First-principles data

- bare Cu(111), reaction [C4H9S]* + Hf(MeCp)2Me2 → Me* + [C4H9S]Hf(MeCp)2Me (Hf(MeCp)2Me2 = dimethylbis(methylcyclopentadienyl)hafnium) at a full inhibitor layer of butanethiol (bound by BuSH → C4H9S* + ½ H2; 6.1 per nm²), 1.48 nm² cell, gas at 10 Pa: transition-state theory on r2SCAN+rVV10 (remark: not checked against measurements; a structure isn't fully relaxed; a surface atom is drawn up, over an unknown barrier; an inhibitor lifts off the surface, over an unknown barrier; from a constrained structure, not a true saddle; its electronic state is in doubt; with estimated vibrations) log10 of the prefactor of the reaction from the adsorbed state in s⁻¹ (250 °C) 12.2, log10 of the rate constant of the reaction from the adsorbed state in s⁻¹ (250 °C) -28.7
- a-HfO2 with a surface OH coverage of 6.7 per nm², reaction SiCl4 → SiCl3* + Cl*, 1.19 nm² slab cell, gas phase at 10 Pa: transition-state theory on r2SCAN+rVV10 (remark: this method missed its lab check on sticking probabilities; a higher saddle may lie on the way; one patch of a glass that a learned potential made; with estimated vibrations) log10 of the prefactor of the reaction from the adsorbed state in s⁻¹ (250 °C) 14.3